Simulation summary

Q: What does a mean-field microkinetic model on r²SCAN+rVV10//rev-vdW-DF2 (worse than guessing on published processes) give for thermal ALD of Ru on Ru(0001) from (1-isopropyl-4-methylbenzene)(cyclohexa-1,3-diene)ruthenium and O$_{3}$ (doses: 10 Pa for 2 s then 100 Pa for 10 s, with 5 s purges, chd: 1,3-cyclohexadiene, cymene: p-cymene) (remark: this model missed its lab check; the model has no sink for the precursor's carbon, so any that stays limits growth; self-limited growth)?
A: The net Ru growth per cycle at 400 °C is 2.0 atoms/nm².